Computed values

Crystal  Space group  System  Method  Result
La2Co2O5  Pnma, orthorhombic  -  r2SCAN+U  ρ 6.34 g cm⁻³; decomposition energy (negative if stable) 24 meV atom⁻¹
Sn2Sb4Te5  R-3m, rhombohedral  -  DFT (PBE)  ρ 6.24 g cm⁻³; decomposition energy (negative if stable) 6 meV atom⁻¹; cohesive energy 2.81 eV atom⁻¹; N(EF) 0.028 per eV per atom
ZrCl3 (zirconium(III) chloride)  P-62m, hexagonal  -  r2SCAN+rVV10  total magnetic moment per atom 0.00 Bohr magnetons per atom
SF4  I-43m  -  r2SCAN+D4  formation energy -1.68 eV atom⁻¹
Cs2MgSn  P3121  -  r2SCAN meta-GGA  atomic volume 49.5 Å³/atom
CsCl-type LuIr  -  -  DFT (PBE)  ρ 16.08 g cm⁻³; cohesive energy 6.64 eV atom⁻¹; N(EF) 0.36 per eV per atom
AgCo3CrSe5  Pm, monoclinic  -  r2SCAN meta-GGA  atomic volume 21.4 Å³/atom
Cs3TlPoS  Pmn2_1, orthorhombic  -  optB86b-vdW  total magnetic moment per atom 0.00 Bohr magnetons per atom
CoGeAsO6  P4_2nm, tetragonal  no spin  DFT (PBE)  shear modulus μ 120 GPa; Young's modulus 302 GPa
La2GeI2  R-3m, rhombohedral  -  r2SCAN+rVV10  formation energy -1.49 eV atom⁻¹
RbFeAs  P4/nmm, tetragonal  -  r2SCAN meta-GGA  atomic volume 33.0 Å³/atom
Ti2Fe2NiSi  Ama2, orthorhombic  -  r2SCAN meta-GGA  formation energy -0.47 eV atom⁻¹
FeCoSi  Immm  -  r2SCAN meta-GGA  atomic volume 10.7 Å³/atom
Pd2PtS6  P2_1/c, monoclinic  -  r2SCAN+rVV10  ρ 5.71 g cm⁻³; decomposition energy (negative if stable) 27 meV atom⁻¹; cohesive energy 4.07 eV atom⁻¹
Fe3(OH)F5  P1, triclinic  -  r2SCAN+U  largest local moment 3.48 μ_B; magnetic polarization J 0.81 T
Tl2Pt3Se4  P2/m  -  r2SCAN+rVV10  total magnetic moment per atom 0.00 Bohr magnetons per atom